{"formula": "gas-phase reaction CoCp(CO)(SMe2) → CoCp(CO) + Me2S", "xc": "PBE0-D3(BJ)", "remark": "a ground state's spin is unsure", "Co-S distance to the leaving ligand in the reactant [Å]": 2.140, "total Wiberg-Mayer bond order to the leaving ligand": 0.52, "relaxed force constant of the bond that breaks [N/m]": 166, "Bader charge on the leaving ligand in the reactant [e]": 0.12, "electronic dissociation energy to unrelaxed fragments [kJ/mol]": 97}